Computed values

* C (space group Fd-3m), interstitial Na, charge -1: r²SCAN d(Na–C) for the 6th–7th nearest C atoms 1.92 Å, bond-stretching force constant k between Na and its 6th through 7th closest C atoms 14.4 eV/Å², d(Na–C) for the 8th–9th nearest C atoms 1.94 Å, bond-stretching force constant k between Na and its 8th through 9th closest C atoms 13.1 eV/Å²